Calculations on W2Al2BiSb [Amm2] with AM05 (remark: doubtful: it includes the strain energy of another functional's geometry) yield an energy of mixing from WAlBi and WAlSb in the I4mm structure of 12.74 meV/atom.